Calculated properties

Q: What does DFT-LDA give for WMoSTe3 (P3m1) (-2.4% biaxial strain in the (0001) plane) (remark: doubtful)?
A: The orientationally averaged effective hole mass (harmonic average) is 1.887 m_0.

Task: estimate the revTPSS result for InAlSb2 (P-4m2) (+2% biaxial strain in the (110) plane).
Answer: orientationally averaged effective hole mass (harmonic average) 0.081 m_0, E$_{strained}$ − E$_{unstrained}$ 4.908 meV/atom and mean in-plane stress (negative in compression) 1.264 GPa

Task: estimate the PW91 result for Zn2SeTe (P3m1).
Answer: orientationally averaged effective hole mass (harmonic average) 0.191 m_0 and ΔE relative to P-4m2 10.20 meV/atom

Q: What does PBE+D3(BJ) give for LiBiI$_{4}$ (Imma) (+1% biaxial strain in the (001) plane)?
A: The orientationally averaged effective hole mass (harmonic average) is 0.819 m_0.

Q: What does rVV10 give for Pb2TiSnO6 (P4mm)?
A: The orientationally averaged effective hole mass (harmonic average) is 0.641 m_0, the modulus of rigidity (Hill average) is 35.98 GPa, the VRH Young's modulus is 92.98 GPa, the elastic tensor component C$_{11}$ is 190.8 GPa and the elastic tensor component C$_{12}$ is 101.2 GPa.

Q: What does DFT (PBEsol) give for Ag$_{2}$SnWO$_{6}$ (R-3)?
A: The orientationally averaged effective hole mass (harmonic average) is 1.967 m_0.

Q: What does DFT (r2SCAN) give for Ge$_{5}$SiN$_{8}$ (R-3m) (-3.6% uniaxial strain along [1-100]) (remark: doubtful)?
A: The orientationally averaged effective hole mass (harmonic average) is 0.791 m_0.

Q: What does DFT (PBEsol) give for Os$_{2}$GaP (P2$_{1}$) (remark: doubtful: the gap is so narrow that the bands may be inverted)?
A: The orientationally averaged effective hole mass (harmonic average) is 0.629 m_0.

Q: What does DFT (PBE) give for Mg$_{3}$ZnSi$_{2}$O$_{8}$ (R-3m) (remark: doubtful)?
A: The orientationally averaged effective hole mass (harmonic average) is 1.415 m_0.

Q: What does GFN1-xTB (tight binding) give for GeSi$_{5}$N$_{8}$ (I-4) (+1.6% biaxial strain in the (001) plane) (remark: doubtful)?
A: The orientationally averaged effective hole mass (harmonic average) is 2.528 m_0.

Q: What does DFT (PBE) give for WMoO6 (Pmma) (-1% biaxial strain in the (100) plane) (remark: doubtful: the gap is so narrow that the bands may be inverted)?
A: The orientationally averaged effective hole mass (harmonic average) is 1.653 m_0.

Q: What does DFT (PBE) give for Al$_{2}$AsSb (P3m1) (-1% uniaxial strain along [0001]) (remark: doubtful: the gap is so narrow that the bands may be inverted)?
A: The orientationally averaged effective hole mass (harmonic average) is 0.209 m_0.

Task: estimate the rev-vdW-DF2 result for Li2ClI (Amm2) (on the lattice of In2ClI) (remark: doubtful).
Answer: orientationally averaged effective hole mass (harmonic average) 1.454 m_0

Task: estimate the mBJ result for SnGe$_{2}$SiO$_{8}$ (Imm2) (at 4 GPa).
Answer: orientationally averaged effective hole mass (harmonic average) 1.633 m_0

Q: What does DFT (r2SCAN) give for calcium metavanadate (C2/m) (at 3 GPa)?
A: The orientationally averaged effective hole mass (harmonic average) is 2.277 m_0.

Task: estimate the MS2 result for lead(II) zirconate (P4mm) (on the lattice of PbTiO3).
Answer: orientationally averaged effective hole mass (harmonic average) 0.413 m_0